First-principles data

We ran r2SCAN with spin–orbit coupling on Lu2Ni2Al (space group Immm) (remark: not checked against measurements) and found that its electron-phonon interaction constant lambda is 0.293, its λtr along the a axis is 0.290, its transport e-ph coupling strength in the b direction, λtr,b is 0.306, its λtr along the c axis is 0.332 and its Allen-Dynes logarithmic average phonon frequency is 14.9 meV. When WPt2 (space group Immm) is calculated with RPBE (remark: not checked against measurements), the electron-phonon interaction constant lambda is 0.494, the λtr along the a axis is 0.668, the transport e-ph coupling strength in the b direction, λtr,b is 0.485, the λtr along the c axis is 0.527 and the Allen-Dynes logarithmic average phonon frequency is 13.8 meV.